DFT results

Within r²SCAN, HfZrTi4 (P3m1, No. 156) (remark: the magnetic order is undecided) is found to have a maximum local moment m_max of 0.81 Bohr magnetons, a Js of 0.04 T and a magnitude of the spin polarization at the Fermi level of 7 %.